Within DFT-LDA, ordered Sr$_{0.5}$Ca$_{0.5}$TaNO$_2$ in Pm, no. 6 (remark: doubtful: it includes the strain energy of another functional's geometry) is found to have an energy of mixing ΔE$_{mix}$ (reference states: SrTaNO$_2$ and CaTaNO$_2$, both in space group Pmc21) of 8.051 meV/atom.